Task: estimate the HSE06 result for H_i in cubic BN (F-43m) (charge 0, spin 1/2, about C3v symmetry, nucleus: B with 4 N at 1.52 to 1.57 Å, 3.04 Å from the atom with the most spin, mean of 3 alike) (remark: in a test radical the isotropic part was over 25% off the all-electron value).
Answer: A(¹¹B) principal value (smallest in magnitude) -2.09 MHz, boron-11 HFC principal value (second largest in magnitude) -4.65 MHz, boron-11 HFC principal value (largest in magnitude) -5.81 MHz and core polarisation term of the ¹¹B isotropic HFCC 0.34 MHz